Calculated properties

- triclinic O4 Ti1 Zr1 in #1: r2SCAN largest electro-optic tensor element rij 4.00 pm/V, largest EO figure of merit n³r 47.0 pm/V, maximum n³r/ε with ε along the applied field 1.90 pm/V
- monoclinic Mg1 Se3 Zn2 in #9: r2SCAN largest electro-optic tensor element rij 2.23 pm/V, largest EO figure of merit n³r 29.5 pm/V, maximum n³r/ε with ε along the applied field 3.46 pm/V
- MgZnTe2 in Pmc21: r²SCAN and r²SCAN+rVV10 largest electro-optic tensor element rij 2.72 pm/V, largest EO figure of merit n³r 42.4 pm/V, maximum n³r/ε with ε along the applied field 4.79 pm/V
- hexagonal Cu1 Se7 Si1 Y3 in #173: r2SCAN largest electro-optic tensor element rij 0.95 pm/V, largest EO figure of merit n³r 21.8 pm/V, maximum n³r/ε with ε along the applied field 1.25 pm/V
- triclinic Al2 Se1 Te3 Zn1 in #1: r²SCAN and r²SCAN+rVV10 largest electro-optic tensor element rij 3.89 pm/V, largest EO figure of merit n³r 72.2 pm/V, maximum n³r/ε with ε along the applied field 7.63 pm/V
- orthorhombic O2 Si1 in #20: r2SCAN largest electro-optic tensor element rij 0.21 pm/V, largest EO figure of merit n³r 0.67 pm/V, maximum n³r/ε with ε along the applied field 0.17 pm/V
- tetragonal As1 Ba1 Ca2 Sb1 in #99: r²SCAN and r²SCAN+rVV10 largest electro-optic tensor element rij 6.29 pm/V, largest EO figure of merit n³r 96.6 pm/V, maximum n³r/ε with ε along the applied field 8.22 pm/V
- KP in P212121: r²SCAN and r²SCAN+rVV10 largest electro-optic tensor element rij 0.96 pm/V, largest EO figure of merit n³r 10.4 pm/V, maximum n³r/ε with ε along the applied field 1.29 pm/V
- tetragonal Ba1 S2 Se1 in #113: r²SCAN and r²SCAN+rVV10 largest electro-optic tensor element rij 0.94 pm/V, largest EO figure of merit n³r 15.2 pm/V, maximum n³r/ε with ε along the applied field 1.32 pm/V
- Pb4TiO6 in Cc: r2SCAN largest electro-optic tensor element rij 5.93 pm/V, largest EO figure of merit n³r 71.0 pm/V, maximum n³r/ε with ε along the applied field 2.76 pm/V
- Ga2AlSb3 in I-4m2: r²SCAN and r²SCAN+rVV10 largest electro-optic tensor element rij 4.21 pm/V, largest EO figure of merit n³r 201 pm/V, maximum n³r/ε with ε along the applied field 14.0 pm/V
- monoclinic As1 Cd1 P1 Si1 in #9: r2SCAN largest electro-optic tensor element rij 4.09 pm/V, largest EO figure of merit n³r 140 pm/V, maximum n³r/ε with ε along the applied field 10.8 pm/V
- PO2F in P212121: r²SCAN and r²SCAN+rVV10 largest electro-optic tensor element rij 0.51 pm/V, largest EO figure of merit n³r 1.78 pm/V, maximum n³r/ε with ε along the applied field 0.44 pm/V
- tetragonal Ge1 Mg1 N2 in #122: r2SCAN largest electro-optic tensor element rij 0.25 pm/V, largest EO figure of merit n³r 2.46 pm/V, maximum n³r/ε with ε along the applied field 0.25 pm/V
- BaCa3Si10O6N12 in P1: r2SCAN largest electro-optic tensor element rij 1.53 pm/V, largest EO figure of merit n³r 10.8 pm/V, maximum n³r/ε with ε along the applied field 1.07 pm/V
- ZnGaAlTe3Se in P1: r²SCAN and r²SCAN+rVV10 largest electro-optic tensor element rij 5.34 pm/V, largest EO figure of merit n³r 118 pm/V, maximum n³r/ε with ε along the applied field 11.3 pm/V
- monoclinic F1 O1 P1 in #4: r²SCAN and r²SCAN+rVV10 largest electro-optic tensor element rij 6.60 pm/V, largest EO figure of merit n³r 31.4 pm/V, maximum n³r/ε with ε along the applied field 6.63 pm/V
- orthorhombic Cu1 S2 Y1 in #19: r2SCAN largest electro-optic tensor element rij 2.07 pm/V, largest EO figure of merit n³r 43.9 pm/V, maximum n³r/ε with ε along the applied field 2.65 pm/V
- orthorhombic Cs1 Er1 S4 Si1 in #19: r²SCAN and r²SCAN+rVV10 largest electro-optic tensor element rij 0.70 pm/V, largest EO figure of merit n³r 6.10 pm/V, maximum n³r/ε with ε along the applied field 0.65 pm/V
- tetragonal O6 Sc1 Sn1 Ta1 in #102: r2SCAN largest electro-optic tensor element rij 3.05 pm/V, largest EO figure of merit n³r 32.9 pm/V, maximum n³r/ε with ε along the applied field 1.54 pm/V
- tetragonal Ge1 Mo1 O8 Y2 in #82: r2SCAN largest electro-optic tensor element rij 3.37 pm/V, largest EO figure of merit n³r 30.2 pm/V, maximum n³r/ε with ε along the applied field 1.88 pm/V
- rhombohedral Ca1 O6 Y2 Zr1 in #146: r2SCAN largest electro-optic tensor element rij 1.71 pm/V, largest EO figure of merit n³r 13.3 pm/V, maximum n³r/ε with ε along the applied field 0.89 pm/V
- triclinic Ga2 Mg1 Se1 Te3 in #1: r²SCAN and r²SCAN+rVV10 largest electro-optic tensor element rij 6.53 pm/V, largest EO figure of merit n³r 134 pm/V, maximum n³r/ε with ε along the applied field 13.2 pm/V
- triclinic Lu4 O12 Zr3 in #1: r2SCAN largest electro-optic tensor element rij 2.39 pm/V, largest EO figure of merit n³r 21.9 pm/V, maximum n³r/ε with ε along the applied field 0.96 pm/V
- triclinic In2 S5 Te1 in #1: r²SCAN and r²SCAN+rVV10 largest electro-optic tensor element rij 10.4 pm/V, largest EO figure of merit n³r 168 pm/V, maximum n³r/ε with ε along the applied field 13.2 pm/V
- Cu4Ga3AlSe8 in P1: r2SCAN largest electro-optic tensor element rij 3.48 pm/V, largest EO figure of merit n³r 90.3 pm/V, maximum n³r/ε with ε along the applied field 8.22 pm/V
- tetragonal Ba4 Bi1 O1 Sb1 in #107: r²SCAN and r²SCAN+rVV10 largest electro-optic tensor element rij 5.06 pm/V, largest EO figure of merit n³r 115 pm/V, maximum n³r/ε with ε along the applied field 6.67 pm/V
- monoclinic Br4 Nb1 O1 Tl1 in #5: r²SCAN and r²SCAN+rVV10 largest electro-optic tensor element rij 10.9 pm/V, largest EO figure of merit n³r 130 pm/V, maximum n³r/ε with ε along the applied field 10.7 pm/V
- orthorhombic Cu1 Ge1 N1 O1 in #26: r2SCAN largest electro-optic tensor element rij 1.21 pm/V, largest EO figure of merit n³r 14.0 pm/V, maximum n³r/ε with ε along the applied field 1.96 pm/V
- monoclinic Ag1 Ga1 S3 Zn1 in #8: r2SCAN largest electro-optic tensor element rij 4.23 pm/V, largest EO figure of merit n³r 64.0 pm/V, maximum n³r/ε with ε along the applied field 7.11 pm/V
- orthorhombic Li3 Nb1 O4 in #31: r2SCAN largest electro-optic tensor element rij 1.18 pm/V, largest EO figure of merit n³r 6.72 pm/V, maximum n³r/ε with ε along the applied field 0.90 pm/V
- AlNbO4 in Pnc2: r2SCAN largest electro-optic tensor element rij 5.31 pm/V, largest EO figure of merit n³r 49.7 pm/V, maximum n³r/ε with ε along the applied field 2.83 pm/V